- PdNi2B [Cmcm], +0.5% biaxial strain in the (001) plane: WC theoretical E$_{gap}$ 0.00 eV
- PtAgF$_{6}$ [R$\bar{3}$], under uniaxial strain of +3% in the [1$\bar{1}$00] direction, other dimensions fixed: r2SCAN theoretical E$_{gap}$ 0.00 eV
- wolframite-type zinc tungstate, +2% (010) biaxial strain, out-of-plane dimension fixed: PBEsol theoretical E$_{gap}$ 2.85 eV
- Co3Ni3Ge2Si2 [Cm]: vdW-DF3-opt1 theoretical E$_{gap}$ 0.00 eV
- Zr$_{2}$OsCo [R$\bar{3}$m], -1.5% biaxial strain parallel to (110): HISS (remark: not the ground state) theoretical E$_{gap}$ 0.00 eV
- ZrNi$_{2}$In$_{5}$ [I4/mmm]: HSE06 theoretical E$_{gap}$ 0.00 eV
- Hf$_{5}$ZrZn$_{2}$O$_{2}$ [Amm2], at a pressure of 16 GPa: HSE06 theoretical E$_{gap}$ 0.00 eV
- MnCu2Ga [P4/mmm]: rSCAN (remark: not the ground state) theoretical E$_{gap}$ 0.00 eV